Computed values

The reaction Ru(tmm)(CO)3 → Ru(tmm)(CO)2* + CO (Ru(tmm)(CO)3 = tricarbonyl(trimethylenemethane)ruthenium) at a full inhibitor layer of acetic acid (bound by AcOH + OH* → C2H3O2* + H2O; 3.8 per nm²) on disordered RuO₂ layer on Ru(0001), with 3.8 OH per nm² (a model of ruthenium's native oxide) (in-plane cell area 1.57 nm²) was studied in optB88-vdW//r2SCAN+rVV10 (remark: not checked against measurements; its electronic state is in doubt; one patch of a glass that a learned potential made), where its overall reaction energy, separated reactants to separated products equals 0.61 eV.
Mo(N(CH3)2)4 adsorbed on Mo(110) precovered with 9.1 C per nm² (slab cell with a surface area of 1.75 nm²) was studied in rev-vdW-DF2 (remark: the surface itself rearranges; the layer rearranges into a lower form than its reference; it may split as it lands; the layer has a lower arrangement that the search missed; may include a further rebuilding of the surface), where its net charge of the adsorbed species by Bader analysis equals -0.25 e, its ΔΦ (after minus before adsorption) equals -1.35 eV and its ω_max of the adsorbate (harmonic) equals 3107 1/cm.
Within PBE0-D3(BJ), gaseous [Zn(OSiMe3)2]2 is found to have an electric dipole moment of 0.03 D, an ε_HOMO of -7.45 eV, a computed HOMO–LUMO gap of 6.41 eV, a zero-point correction of 1211.5 kJ/mol, a standard molar entropy at 298 K of 987 J/(mol K) and a harmonic frequency of the strongest IR band of 883 1/cm.
gaseous Ti(vinyl)Cl3⁻ (doublet, anion of: trichloro(vinyl)titanium) was studied in ωB97X-D3(BJ), where its Ti–C distance (center to ligand) equals 2.089 Å, its smallest titanium–chlorine internuclear separation (central atom to ligand) equals 2.292 Å, its maximum Ti–Cl distance (central atom to ligand) equals 2.301 Å, its min ∠C-Ti-Cl equals 103 °, its largest C–Ti–Cl bond angle equals 108 ° and its minimum bond angle θ(Cl–Ti–Cl) equals 107 °.
Within PBEsol, Ba-doped SrTiO₃ perovskite (1 Ba replacing Sr per 4 f.u.) (film with +2% biaxial strain in the (001) plane, Pm symmetry, pseudocubic frame with a ≤ b) (remark: the same calculation in r2SCAN+rVV10 missed its lab check; functionals give different space groups; for one orientation of the dopants; the cell is polar, so this may be a frozen ferroelectric's response; r2SCAN+rVV10 missed a lab check of how strain shifts anatase's soft mode; omits the quantum motion that keeps real SrTiO3 non-polar) is found to have a soft-mode frequency (E ∥ a) of 109 1/cm, a polar soft-mode frequency ωSM along b of 71 1/cm, a frequency of the c-polarised soft phonon of 123 1/cm, a relative contribution of the soft mode to the lattice dielectric constant along a of 0.15, a soft-mode fraction of the ionic dielectric constant along b of 0.12 and a soft-mode share of the c-axis lattice permittivity of 0.25.
The reaction SiH4(g) + H* → SiH3* + H2(g) (exchange with a surface group; the molecule's H atom bonds to the surface group's H atom, and the rest of the molecule stays on the surface) at a surface Al atom on H-covered AlN(0001) (H on three top atoms in four, 1.00 nm² cell) was studied in transition-state theory on HSE06-D3(BJ)//r2SCAN+rVV10 (remark: not checked against measurements), where its log10 of the gas-surface reaction rate in s⁻¹ per free site at a reactant gas pressure of 1 Torr and 1100 °C equals 2.7, its log10 of the gas-surface reaction rate in s⁻¹ per free site at a reactant gas pressure of 1 Torr and 1350 °C equals 2.9, its log10 of the gas-surface reaction rate in s⁻¹ per free site at a reactant gas pressure of 1 Torr and 1600 °C equals 3.1, its log10 of the rate constant in s⁻¹ from the adsorbed state at 1100 °C equals 8.1, its log10 of the rate constant in s⁻¹ from the adsorbed state at 1350 °C equals 8.7 and its log10 of the rate constant in s⁻¹ from the adsorbed state at 1600 °C equals 9.1.
the reaction Co(Me-amd)2* + O* → Co(CH3NC(CH3)NCH2)(Me-amd)* + OH* on Co(0001) (Me-amd: N,N'-dimethylacetamidinate) was studied in optB88-vdW//rev-vdW-DF2 (remark: the same calculation in rev-vdW-DF2 missed its lab check), where its E_act vs. separately adsorbed reactants equals 1.15 eV.
Within r2SCAN+rVV10, the etch step (*Si)GeBr3 + HF(g) + H2O(g) → *SiH + GeBr3F(g) + H2O(g) (HF breaking the last Ge-Si back bond, with H2O as the proton's relay) on Si(111):H (1 H per top Si) (A_cell = 1.15 nm²) is found to have a change Δp in the outward component of the cell's electric dipole moment from the starting surface to the activated complex of 0.09 e Å, a partial atomic charge (Hirshfeld) of the reacting Si in the transition structure of 0.01 e, a partial atomic charge (Hirshfeld) of the reacting Ge in the transition structure of 0.34 e, a partial atomic charge (Hirshfeld) of the reacting F in the transition structure of -0.21 e, a partial atomic charge (Hirshfeld) of the reacting O in the transition structure of -0.13 e and an outward surface dipole change per cell from before to after the step, with any gas-phase product removed of 0.38 e Å.